{"formula": "theta-Al2O3", "case": "Hf_Al, charge 0, spin 1/2, on the Al site with 6 O at a mean 1.93 Å, about Cs symmetry, nucleus: O with 3 Al at 1.80 to 1.99 Å and 1 Hf at 2.25 Å, 2.25 Å from the atom with the most spin, mean of 2 alike", "xc": "HSE06", "¹⁷O isotropic hyperfine coupling constant [MHz]": -13.0, "uniaxial hyperfine constant b of the oxygen-17 nucleus (A∥ = a + 2b) [MHz]": -1.19, "¹⁷O quadrupole coupling constant [MHz]": 1.36, "asymmetry parameter η": 0.88, "N↑ − N↓ in the atom's Voronoi cell [electrons]": 0.018, "PAW-sphere s spin population of the atom [electrons]": 0.001}